The (100) surface of Pd3Ni7 [C2/m] (12.7 Å film) was studied in DFT-HSE06, where its net spin moment equals 0.75 μB per atom. Within optB86b-vdW, FeCoSi [#62] is found to have a net spin moment of 0.81 μB per atom. Within DFT-HSE06, MnGe2 [I4/mcm] is found to have a net spin moment of 0.89 μB per atom. Hf$_{2}$VS$_{4}$Te$_{2}$ [#12] was studied in HSE06+D3(BJ), where its net spin moment equals 0.21 μB per atom. Within DFT (LDA), the CuNiO$_{2}$(100) surface [#12] (film 4.8 angstroms in thickness) is found to have a net spin moment of 0.00 μB per atom. Within DFT-HSE06, a sheet of MnGeSe4 [P2/m] (2 layers) is found to have a net spin moment of 0.46 μB per atom. Within DFT-PBEsol, FeCoPt [#44] is found to have a net spin moment of 1.57 μB per atom. Ca$_{5}$Ir$_{3}$S$_{6}$O$_{6}$ [#189] was studied in optB88-vdW, where its net spin moment equals 0.17 μB per atom.